Calculated properties

At the PET-MAD-S 1.6 (machine-learned potential) level, Na9TaV2Te12 (space group P3m1) shows a shear modulus (Hill average) of 7.20 GPa, a Young's modulus (Hill average) of 19.46 GPa, a highest zone-centre vibration of the computed cell of 313.2 cm⁻¹, a Poisson's ratio (Hill average) of 0.351, a longitudinal speed of sound in a polycrystal of 2.638 km/s and a transverse speed of sound in a polycrystal of 1.265 km/s.
According to PET-OMAD-S (machine-learned potential), Ti3Nb2Ru5 (space group P2/m) has a shear modulus (Hill average) of 77.14 GPa, a Young's modulus (Hill average) of 207.1 GPa, a Poisson's ratio (Hill average) of 0.342, a longitudinal speed of sound in a polycrystal of 5.836 km/s, a transverse speed of sound in a polycrystal of 2.857 km/s and an elastic Debye temperature of 390.3 K.
According to rVV10, orthorhombic TlCrO2Cl2 (space group Pmm2, #25) has a shear modulus (Hill average) of 18.50 GPa, a Young's modulus (Hill average) of 47.94 GPa, a largest spin moment on one atom of 2.523 μB and a Poisson's ratio (Hill average) of 0.295.
According to DFT (PBEsol), triclinic Mg2CuAs2O8 (space group P-1, #2) has a shear modulus (Hill average) of 37.85 GPa, a Young's modulus (Hill average) of 96.75 GPa, a largest spin moment on one atom of 0.624 μB, a Poisson's ratio (Hill average) of 0.278, a longitudinal speed of sound in a polycrystal of 5.454 km/s and a transverse speed of sound in a polycrystal of 3.024 km/s.
According to PET-MAD-S 1.6 (machine-learned potential), hexagonal Ru7Ir3 (space group P-6m2, #187) has a shear modulus (Hill average) of 149.3 GPa, a Young's modulus (Hill average) of 377.2 GPa, an elastic constant C11 of 483.9 GPa, an elastic constant C12 of 151.9 GPa, an elastic constant C13 of 143.5 GPa and an elastic constant C33 of 542.8 GPa.
According to PET-OMat-S (machine-learned potential), hexagonal Hf3Pd3BiSb2 (space group P-62m, #189) has a shear modulus (Hill average) of 16.93 GPa, a Young's modulus (Hill average) of 48.48 GPa, an elastic constant C11 of 124.5 GPa, an elastic constant C12 of 114.8 GPa, an elastic constant C13 of 112.8 GPa and an elastic constant C33 of 146.5 GPa.
According to MACE-MPA-0 (machine-learned potential), AgAu5In2 (space group C2) has a shear modulus (Hill average) of 12.67 GPa, a Young's modulus (Hill average) of 36.49 GPa, a highest zone-centre vibration of the computed cell of 132.7 cm⁻¹, a Poisson's ratio (Hill average) of 0.440, a longitudinal speed of sound in a polycrystal of 2.856 km/s and a transverse speed of sound in a polycrystal of 0.936 km/s.
According to DFT (PBEsol), monoclinic Fr5Br2I3 (space group C2/m, #12) has a shear modulus (Hill average) of 4.56 GPa, a Young's modulus (Hill average) of 11.96 GPa, a Poisson's ratio (Hill average) of 0.310, a longitudinal speed of sound in a polycrystal of 1.819 km/s and a transverse speed of sound in a polycrystal of 0.954 km/s.